Pb<sub>3</sub>Sn<sub>2</sub>S<sub>4</sub>Se (Cm, #8), V<sub>Pb</sub> (q = 0) defect (site 3 of 3), periodic cell with 30 atoms
functional: PBE
average displacement of first-nearest-neighbor atoms away from the defect site: 0.166 Å
displacement d<sub>max</sub> of the most displaced host atom: 0.262 Å

Hf<sub>3</sub>S<sub>2</sub>Se<sub>2</sub>Te<sub>2</sub> (C2/m, #12), nanosheet, 2 monolayers
functional: r2SCAN
remark: doubtful
average DOS within approximately ±0.2 eV of the Fermi level: 0.093 states/eV per atom

SnGe6Si3 (Cm), As substituting for Si (site 1 of 3), 1 in 9
functional: LDA
remark: doubtful: it includes the strain energy of another functional's geometry
energy of substitution: 0.58 eV

scandium copper indium oxide (ScCu<sub>2</sub>InO<sub>4</sub>) (P-3m1, #164), In<sub>Sc</sub> (q = 0) defect, 32-atom host supercell, chemical potentials taken from the elemental phases
functional: MACE-MPA-0 (machine-learned potential)
energy of formation: 5.30 eV